First-principles data

hydrogen-covered AlN(0001), neutral As atom on N's site, H on three top atoms in four, 1.00 nm² cell by RPBE//r²SCAN+rVV10 (remark: r2SCAN+rVV10 missed its lab check; includes a rearrangement of the surface) -> segregation energy from the sixth atomic layer to the second atomic layer (negative if favourable) -3.15 eV, segregation energy from the sixth atomic layer to the fourth atomic layer (negative if favourable) -0.62 eV